Calculated properties

Q: What does r2SCAN shifted to the HSE06 gap give for RbLiCuF6 (space group Imma, No. 74)?
A: The onset of direct absorption at 10 per μm is 0.73 eV and the efficiency of an ideal solar cell 0.5 μm thick by direct absorption is 15.3 %.

Task: estimate the r2SCAN shifted to the HSE06 gap result for PbHg3F8 (space group Pm-3m).
Answer: onset of direct absorption at 10 per μm 3.82 eV, direct absorption at 589 nm 0.00 per μm and efficiency of an ideal solar cell 0.5 μm thick by direct absorption 0.2 %

Q: What does r2SCAN shifted to the HSE06 gap give for Sr6ZnTc2O12 (space group C2/m, No. 12)?
A: The onset of direct absorption at 10 per μm is 1.70 eV and the efficiency of an ideal solar cell 0.5 μm thick by direct absorption is 25.2 %.

Task: estimate the r2SCAN shifted to the HSE06 gap result for LaGaO3 (space group Pm-3m, No. 221).
Answer: onset of direct absorption at 10 per μm 5.48 eV, direct absorption at 589 nm 0.00 per μm and efficiency of an ideal solar cell 0.5 μm thick by direct absorption 0.0 %

Q: What does r2SCAN+U+rVV10 shifted to the HSE06 gap give for MnNBr3 (space group C2/m, No. 12)?
A: The onset of direct absorption at 10 per μm is 1.93 eV and the efficiency of an ideal solar cell 0.5 μm thick by direct absorption is 29.0 %.

Task: estimate the r2SCAN shifted to the HSE06 gap result for Fr2NaAcF6 (space group Fm-3m, No. 225).
Answer: onset of direct absorption at 10 per μm 8.99 eV, direct absorption at 589 nm 0.00 per μm and efficiency of an ideal solar cell 0.5 μm thick by direct absorption 0.0 %

Task: estimate the r2SCAN shifted to the HSE06 gap result for ZnF2 (space group Pa-3, No. 205).
Answer: onset of direct absorption at 10 per μm 7.77 eV, direct absorption at 589 nm 0.00 per μm and efficiency of an ideal solar cell 0.5 μm thick by direct absorption 0.0 %

Q: What does r2SCAN shifted to the HSE06 gap give for CsMgPO4·6H2O (space group F-43m, No. 216)?
A: The onset of direct absorption at 10 per μm is 8.16 eV, the direct absorption at 589 nm is 0.00 per μm and the efficiency of an ideal solar cell 0.5 μm thick by direct absorption is 0.0 %.

Q: What does r2SCAN shifted to the HSE06 gap give for Ag6Zn3F14 (space group P3)?
A: The onset of direct absorption at 10 per μm is 0.86 eV and the efficiency of an ideal solar cell 0.5 μm thick by direct absorption is 23.7 %.

Q: What does r2SCAN shifted to the HSE06 gap give for NaBi2Sb3O11 (space group Pn-3, No. 201)?
A: The onset of direct absorption at 10 per μm is 4.90 eV, the direct absorption at 589 nm is 0.00 per μm and the efficiency of an ideal solar cell 0.5 μm thick by direct absorption is 0.0 %.

Task: estimate the r2SCAN+rVV10 shifted to the HSE06 gap result for Fr2RbAsI6 (space group Fm-3m).
Answer: onset of direct absorption at 10 per μm 3.23 eV, direct absorption at 589 nm 0.00 per μm and efficiency of an ideal solar cell 0.5 μm thick by direct absorption 3.7 %

Task: estimate the r2SCAN shifted to the HSE06 gap result for SrSc2O4 (space group Fd-3m, No. 227).
Answer: onset of direct absorption at 10 per μm 6.02 eV, direct absorption at 589 nm 0.00 per μm and efficiency of an ideal solar cell 0.5 μm thick by direct absorption 0.0 %